Calculated properties

w-boron nitride (No. 186), (11-20)-oriented surface, 5.1 Å film
functional: DFT (PBE)
electron affinity χ: 2.5 eV
experimental value: BN (cubic, F-43m): electron affinity -0.3 eV

Li3 Sb1 Se3 (No. 148)
functional: DFT (PBE)
E_form: -0.9 eV per atom

rocksalt zinc oxide (No. 225), point defect V_Zn^{0}, 32-atom cell, Zn-rich
functional: DFT (PBEsol)
remark: doubtful
defect formation enthalpy ΔHf: 3.8 eV

HfZrNbN3 (Imm2)
functional: revPBE
remark: doubtful: it includes the strain energy of another functional's geometry
E_form: -1.5 eV per atom

InAl3O6 (R3)
functional: HSE06@PBE
computed width of the largest electronic gap close to EF: 5.506 eV
computed HOMO-LUMO energy gap ΔEHL: 5.506 eV

HfTiSi4 (F222), (110) surface, 4.2 Å film
functional: DFT (PBEsol)
workfunction: 3.7 eV

Pb1 Se5 Sn4 (No. 139)
functional: DFT (PBEsol)
E_form: -0.5 eV per atom

C5 Hf1 Nb2 Ta2 (No. 8)
functional: revPBE
DOS near EF (about ±0.4 eV): 0.309 states/eV per atom